Simulation summary

Q: What does r2SCAN give for C4Hf3W(010) (C2/m) (t_film = 8.0 Å)?
A: The electron work function is 3.44 eV.

Task: estimate the r2SCAN result for AgAl6NiPt2(11-20) (P3m1) (t_film = 8.4 Å).
Answer: electron work function 4.79 eV

Task: estimate the SevenNet-l3i5 (machine-learned potential) result for Mn2Co3Ge (Cmmm).
Answer: cell volume per atom 11.7 Å³ per atom

Task: estimate the HSE06 result for a (010) film of Y2Ni2Sn (about 11 Å thick).
Answer: electron work function 3.72 eV

Q: What does r²SCAN+SOC give for CuIn2PSe2 (I-4m2)?
A: The E_form is -0.49 eV per atom.

Task: estimate the B3LYP result for Cl4F2OsRb2 (C2/m).
Answer: theoretical HOMO-LUMO energy gap ΔEHL 2.357 eV and maximum site-projected spin moment 1.156 μB

Q: What does PBEsol give for Nb6PtV(100) (I4/mmm) (t_film = 6.8 Å)?
A: The average DOS within approximately ±0.2 eV of the Fermi level is 1.175 states/eV per atom.

Q: What does r2SCAN give for Nb substituting for Zr in Ti4Zr2C5 (C2/m) (1 in 6)?
A: The energy of substitution is 0.84 eV.

Q: What does SOGGA11 give for a neutral Cu interstitial in Ag7Cu2 (R-3) (cell size N_atoms = 36) (remark: doubtful)?
A: The average DOS within approximately ±0.4 eV of the Fermi level is 0.252 states/eV per atom.

Q: What does TM give for C2La2O (C2/c)?
A: The average DOS within approximately ±0.2 eV of the Fermi level is 0.376 states/eV per atom.

Task: estimate the PBEsol result for a neutral Pu vacancy in PuIr2 (Fd-3m) (24-atom cell).
Answer: mean radial displacement of the defect's first coordination shell (positive outward) -0.029 angstrom and largest displacement magnitude among host-lattice atoms 0.225 angstrom

Q: What does HSE06 give for La substituting for Ba (5-fold site) in Ba5Al5Si (P-6m2) (1 in 15)?
A: The average DOS within approximately ±0.4 eV of the Fermi level is 0.301 states/eV per atom.

Q: What does PBEsol give for a neutral Pt-on-Hf antisite (site 2 of 2) in Hf2Ni3Pt3 (P63/mmc) (cell size N_atoms = 48)?
A: The average DOS within approximately ±0.4 eV of the Fermi level is 0.709 states/eV per atom.

Q: What does HISS give for Pt2PdIn4 (R-3m)?
A: The theoretical bandgap is 0.00 eV.

Task: estimate the r2SCAN result for a substitutional Au impurity at the Pd site in PdTe2 (P-3m1) (1 out of 9).
Answer: cell parameter a 4.082 angstrom, cell length c 5.227 angstrom, ⟨dNN⟩ (dopant site, 6-fold coordination) 2.821 angstrom and ΔV_atom/V_atom 0.730 %

Q: What does r2SCAN give for a neutral S vacancy (next to 1 Hg and 3 Zn) in CdHg2S4Zn (R3m) (32-atom supercell, elemental reference states)?
A: The E_f is 2.08 eV.